First-principles data

| compound | space group | system | functional | remark | result |
|---|---|---|---|---|---|
| Cu2Ru3TaTi4(11-20) surface | R3m, rhombohedral | 4.3 Å thick film | r2SCAN | - | mean distance to the nearest neighbour 2.488 Å; distance between the film's outermost nuclei 2.304 Å; shortest distance between two atoms 2.445 Å |
| Al6CoCu2Ru(11-20) surface | P3m1, trigonal | 8.2 Å thick film | WC | doubtful: it includes the strain energy of another functional's geometry | surface energy 1.82 J/m2 |